Simulation summary

When monoclinic ZrNb₃Si₄ (space group Pm) is calculated with DFT-PBEsol, the theoretical density is 6.403 g/cm³, the mean nearest-neighbour distance is 2.518 angstrom, the unit-cell edge length a is 5.083 angstrom, the cell parameter along the b axis is 3.737 angstrom, the cell length c is 6.585 angstrom and the conventional unit-cell parameter β is 90.71 degrees.

We ran DFT-PBE on tetragonal CaMn₂Pb₂ (space group I4/mmm) (remark: not the ground state) and found that its theoretical density is 7.375 g/cm³, its mean nearest-neighbour distance is 2.914 angstrom, its unit-cell edge length a is 4.505 angstrom, its cell length c is 12.52 angstrom and its mean distance between the lead site and the 5 closest atoms is 2.822 angstrom.